First-principles data

1. zinc-blende gallium phosphide: HSE06 lattice thermal conductivity in its best direction at 300 K by the Boltzmann equation in HSE06 106.38 W/(m K)
2. Ti5O2 (C2/m, monoclinic), spin-orbit: if heavy: r2SCAN resistivity at 300 K of a square wire 8 nm wide in r2SCAN, with any correction for spin-orbit coupling 42.4 μΩ cm
3. CuGaGeS4 (I-4): HSE06 calculated band gap 2.16 eV
4. Mg2ZnSe2S (Cc, monoclinic): DD-RSH-CAM with spin-orbit coupling calculated excess of the least direct gap over the band gap by DD-RSH-CAM 0.00 eV
5. (110) Pt7In surface (Fm-3m, cubic): r2SCAN work function 4.98 eV
6. hexagonal Cs2NaGaF6: HSE06 calculated least direct gap 8.66 eV
7. (150) BaCuSn2 surface (Cmcm, orthorhombic): r2SCAN work function 3.51 eV
8. Ba2ZnO3 (C2/c, monoclinic): a learned potential, quasi-harmonic to first order, on a structure that the potential relaxed and DFT didn't mean linear thermal expansion at 300 K by a learned potential 11.9 10⁻⁶/K, mean linear thermal expansion from 300 to 1000 K by a learned potential 12.9 10⁻⁶/K, mean Grüneisen parameter at 300 K by a learned potential 1.40, thermal pressure coefficient at 300 K by a learned potential 2.95 MPa/K
9. ZnGaAsS (R3m, rhombohedral), temperature: 300, mass of: Ga, mass: 27.0: Boltzmann equation in r2SCAN, with Ga's mass set to 27 mean lattice thermal conductivity at 300 K by the Boltzmann equation in r2SCAN, with one element's mass changed 20.24 W/(m K), lattice thermal conductivity in its best direction at 300 K by the Boltzmann equation in r2SCAN, with one element's mass changed 20.59 W/(m K), lattice thermal conductivity in its worst direction at 300 K by the Boltzmann equation in r2SCAN, with one element's mass changed 19.54 W/(m K), ratio of the best direction's lattice thermal conductivity to the worst's at 300 K by the Boltzmann equation in r2SCAN, with one element's mass changed 1.05, mean lattice thermal conductivity with one isotope of each element at 300 K by the Boltzmann equation in r2SCAN, with one element's mass changed 20.93 W/(m K), mean width of the phonons, as a share of their frequency, at 300 K by the Boltzmann equation in r2SCAN, with one element's mass changed 1.04 %
10. SrBiO3 (P21/c): r2SCAN's bands fitted to HSE06's (with spin-orbit coupling) band gap of the bands used, in HSE06 with spin-orbit coupling 1.23 eV
11. Ba3ThTe7 (Imm2), temperature: 300, carriers: electrons, doping: 19: r2SCAN ratio of the best axis's peak power factor with electrons at 300 K by AMSET to the worst axis's at that doping 1000, peak figure of merit with electrons at 300 K for an assumed lattice 0.23, electrons' deformation potential 4.2 eV, electronic permittivity, as AMSET was given it 8.2
12. CuSn2As3 (Cc, monoclinic): Boltzmann equation in r2SCAN+rVV10 share of the lattice thermal conductivity that is tunnelling between modes at 300 K by the Boltzmann equation in r2SCAN 1.35 %, mean width of the phonons, as a share of their frequency, at 300 K by the Boltzmann equation in r2SCAN 1.16 %